DFT results

r2SCAN meta-GGA run on In5NAs3Sb (R3m), at 1 GPa finished: density of states within about 0.2 eV of the Fermi level = 0.083 states/eV per atom
DFT-LDA run on Hf3NbCN3 (Pmmm, No. 47) finished: density of states within about 0.2 eV of the Fermi level = 0.292 states/eV per atom
rSCAN run on MgAgZn intermetallic (I4mm, No. 107), lattice fixed to that of MgRhZn finished: density of states within about 0.2 eV of the Fermi level = 0.232 states/eV per atom, mean Fermi velocity = 11.49 10⁵ m/s
DFT (PBEsol) run on LaPdSn intermetallic (P-6m2, No. 187) finished: density of states within about 0.2 eV of the Fermi level = 0.472 states/eV per atom, mean Fermi velocity = 4.544 10⁵ m/s, shear modulus (Hill average) = 27.01 GPa, Young's modulus (Hill average) = 72.92 GPa, elastic constant C11 = 146.3 GPa, elastic constant C12 = 104.4 GPa
DFT (PBEsol) run on HfAu4Zn intermetallic (Cmmm, No. 65) finished: density of states within about 0.2 eV of the Fermi level = 0.369 states/eV per atom, shear modulus (Hill average) = 28.52 GPa, Young's modulus (Hill average) = 80.80 GPa, Drude plasma energy (mean over directions) = 4.688 eV, resistivity times mean free path, ρλ (mean over directions) = 16.26 10⁻¹⁶ Ω m², Poisson's ratio (Hill average) = 0.417
optB86b-vdW run on tin niobium telluride (Sn2NbTe6) (C2/m, No. 12) finished: density of states within about 0.2 eV of the Fermi level = 0.593 states/eV per atom
HSE06 hybrid DFT run on LuTi2Ga4 intermetallic (I4/mmm, No. 139), ε_[001] = +1.2%, uniaxial finished: density of states within about 0.2 eV of the Fermi level = 0.495 states/eV per atom
SCAN+rVV10 run on Zr6PdIn intermetallic (Pm-3, No. 200) finished: density of states within about 0.2 eV of the Fermi level = 1.081 states/eV per atom